Simulation summary

crystal; case; functional; remark; result
amorphous In-Ga oxide (In:Ga = 1:5); O atom (bonded to 2 In and 1 Ga at 1.86 to 2.18 Å), defect-free, quenched sample 5; HSE06 on r2SCAN geometries; "such values missed their lab check; a learned potential made the glass"; quadrupole coupling C_Q of ¹⁷O 3.86 MHz
amorphous ternary oxide containing indium and zinc in a mole ratio of 1 to 2; "O atom (bonded to 3 In and 1 Zn; 2.73 Å from the defect) at an O vacancy holding one H (charge -1; as H on metal; the missing O was bonded to 3 In and 1 Zn; nearest metals In at 2.2 Å, In at 2.2 Å, Zn at 2.3 Å, In at 2.3 Å and In at 3.1 Å)"; HSE06 on r2SCAN geometries; "such values missed their lab check; a learned potential made the glass; it may ionize in a larger cell; metals trap two of the electrons, and in HSE06 such forms are almost never as stable as charge +1"; quadrupole coupling C_Q of ¹⁷O -1.83 MHz
amorphous Ga2O3; "O atom (bonded to 3 Ga; 3.40 Å from the defect) at an O vacancy (charge +2; the missing O was bonded to 3 Ga; nearest metals Ga at 1.7 Å, Ga at 2.1 Å, Ga at 2.8 Å, Ga at 3.1 Å and Ga at 3.6 Å)"; HSE06 on r2SCAN geometries; "such values missed their lab check; a learned potential made the glass; includes a lasting rearrangement of the glass"; quadrupole coupling C_Q of ¹⁷O 5.53 MHz
amorphous In-Ga oxide (In:Ga = 3:1); "O atom (bonded to 3 In; 2.84 Å from the defect) at an O vacancy holding one H (charge -1; as H on metal; the missing O was bonded to 3 In and 1 Ga; nearest metals In at 2.1 Å, In at 2.2 Å, Ga at 2.5 Å, In at 2.7 Å and In at 3.6 Å)"; HSE06 on r2SCAN geometries; "such values missed their lab check; a learned potential made the glass; it may ionize in a larger cell; metals trap two of the electrons, and in HSE06 such forms are almost never as stable as charge +1"; quadrupole coupling C_Q of ¹⁷O 5.48 MHz
amorphous ternary oxide containing gallium and zinc in a mole ratio of 1 to 5; "O atom (bonded to 4 Zn; 3.44 Å from the defect) at interstitial H (charge -1; as H on metal; nearest metals Zn at 1.7 Å, Zn at 1.8 Å, Zn at 2.9 Å, Zn at 3.0 Å and Ga at 3.1 Å)"; HSE06 on r2SCAN geometries; "such values missed their lab check; a learned potential made the glass; usually not the lowest form at this charge"; quadrupole coupling C_Q of ¹⁷O 2.64 MHz
amorphous ternary oxide containing indium and zinc in a mole ratio of 5 to 1; "O atom (bonded to 3 In and 1 Zn; to 3 In without the defect; 2.70 Å from the defect) at an O vacancy (charge +2; the missing O was bonded to 2 In and 2 Zn; nearest metals Zn at 2.3 Å, In at 2.4 Å, In at 2.4 Å, Zn at 2.7 Å and In at 3.8 Å)"; DFT-r2SCAN; "such values missed their lab check; a learned potential made the glass"; "quadrupole coupling C_Q of ¹⁷O -2.39 MHz; field-gradient asymmetry η 0.23"
amorphous ternary oxide containing indium and zinc in a mole ratio of 2 to 1; O atom (bonded to 3 In and 1 Zn at 1.91 to 2.64 Å), non-defective cell, melt-quench realization 6; DFT-r2SCAN; "such values missed their lab check; a learned potential made the glass"; "quadrupole coupling C_Q of ¹⁷O 3.64 MHz; field-gradient asymmetry η 0.50"
amorphous In-Ga-Zn oxide (In:Ga:Zn = 1:4:1); "O atom (bonded to 1 In and 2 Ga; 2.60 Å from the defect) at interstitial H (charge -1; as H on metal; nearest metals In at 1.9 Å, Ga at 1.9 Å, Zn at 2.6 Å, Ga at 2.8 Å and Zn at 3.1 Å)"; DFT-r2SCAN; "such values missed their lab check; a learned potential made the glass; usually not the lowest form at this charge; includes a lasting rearrangement of the glass"; "quadrupole coupling C_Q of ¹⁷O 4.80 MHz; field-gradient asymmetry η 0.20"